First-principles data

Formula, Symmetry, Case, Theory, Remark, Result
gas-phase dissociative ionization e⁻ + Mg(vinyl)Cl → MgCl⁺ + C2H3 + 2 e⁻, -, -, PBE0-D3(BJ)//ωB97X-D3(BJ), not checked against measurements, thermodynamic energy threshold E_thr at 0 K 10.69 eV
surface reaction SiH2Cl2_ads → SiHCl2_ads + H_ads on single-crystal Mo(321), -, -, harmonic transition-state theory on RPBE//rev-vdW-DF2, it probably has a faster way to split; the saddle is mainly another motion than the bond's breaking; further bonds break past the saddle, "log10(k_f/s⁻¹) at 200 °C 11.3; log10(k_f/s⁻¹) at 300 °C 11.5; log10(k_f/s⁻¹) at 400 °C 11.7; common logarithm of the rate constant of the back reaction in s⁻¹ per site, at 300 °C and unit coverages -11.3; log10 of the reactive sticking probability at 300 °C -5.5"
gas-phase reaction BH2(OiPr) → BH + iPrOH, -, -, ωB97M(2)//PBE0-D3(BJ), not checked against measurements, "molar enthalpy of reaction, Δ_rH_m, at 298 K 506.5 kJ/mol"
EtSH adsorbed on bare hexagonal La2O3(0001), -, "coverage 0.83 per nm², reacted: split into C2H5S (on La) and H (on O), 1 S-H bond opened", RPBE-D3//r2SCAN+rVV10, not checked against measurements; other products may be lower, E_ads for reactive adsorption from the gas phase (negative if exothermic) -1.02 eV
surface reaction Ti(N(CH3)2)4(ads) → Ti(N(CH3)2)3(ads) + N(CH3)2(ads) on Al3Ti(110) with Al termination, -, -, harmonic transition-state theory on rev-vdW-DF2, "this method missed its lab check on barriers; the barrier may be too low, as DFT didn't follow the whole path", "log10(k_f/s⁻¹) at 200 °C 8.9; log10(k_f/s⁻¹) at 300 °C 9.7; log10(k_f/s⁻¹) at 400 °C 10.2; common logarithm of the rate constant of the back reaction in s⁻¹ per site, at 300 °C and unit coverages -2.8; log10 of the reactive sticking probability at 300 °C -0.8"
amorphous InGaZnO4 with a low mass density of 5.53 g cm⁻³, -, "O atom (bonded to 3 Ga; 3.93 Å from the defect) at an O vacancy (charge +2; the missing O was bonded to 1 Ga and 2 Zn; nearest metals Zn at 2.2 Å, Ga at 2.3 Å, Zn at 2.5 Å, Zn at 3.1 Å and Ga at 3.7 Å)", LAK on r2SCAN geometries, such values missed their lab check; a learned potential made the glass, ¹⁷O C_Q 4.38 MHz
Si36F8O68 model of FSG (SiOF) containing 7 atom % F, -, "reaction Si-F + H2O → Si-OH + HF of one molecule with one Si-F bond, at one 1.58 Å bond picked for a low transition state, with the attacked Si bonded to 1 F and 3 O, and the leaving F to 1 Si", r2SCAN+rVV10, this method missed its lab check on reaction energies; the glass is a bond-switching model, "reaction energy ΔE (from the isolated molecule and bare glass, byproduct released as gas, negative if favorable) 0.30 eV"
β-Si3N4, P63/m, "Se on N's site, on the N site with 3 Si neighbours at a mean 1.74 Å, net spin 1 μB at charge -2 and 0 μB at charge -3", DD-r2SCAN, "it has rearranged away from the named sites; one charge is never the lowest (negative U); the carrier changes its orbital on the way; one vibration describes it poorly; such barriers missed their lab check, and real ones can be far lower", electron capture barrier from Marcus theory (initial charge state -2) 0.05 eV
"interfacial Ge dangling bond (O₂Ge back-bonds) at the Ge(001)/GeO2 interface, structural model 2", -, "1.1 Å into the amorphous GeO2 from interface 1, total charge 0, reaction: Ge• + H2O → Ge-OH + H", r2SCAN+rVV10, "one path at one site in one model; the released atom ends up bonded, not free; an end point may not be fully relaxed; the path dips below its start; not checked against measurements", ΔE_IS vs. DB⁰ + H2O(g) -0.37 eV
gaseous Ni(MeCp)2, -, name: bis(methylcyclopentadienyl)nickel, PBE0-D3(BJ)//ωB97X-D3(BJ), not checked against measurements, EA_adiab 0.51 eV
substitutional B on the Ru site in amorphous Ru50Ta50, -, mean over sites, RPBE on r2SCAN geometries, not checked against measurements; a learned potential made the glass; only 2 sites gave a value; sites were chosen for an easy hop of the host's atom, vacancy exchange barrier with a neighboring Ru vacancy 1.20 eV
the gas-phase reaction Ti(OMe)3(OiPr) → Ti(OMe)2(OiPr) + OMe, -, -, a collision-limit estimate on r2SCAN-D4//PBE0-D3(BJ), not checked against measurements, log10 of the upper-bound first-order rate constant (s⁻¹) in the high-pressure limit at 200 °C -23.4; log10 of the upper-bound first-order rate constant (s⁻¹) in the high-pressure limit at 300 °C -15.8; log10 of the upper-bound first-order rate constant (s⁻¹) in the high-pressure limit at 400 °C -10.4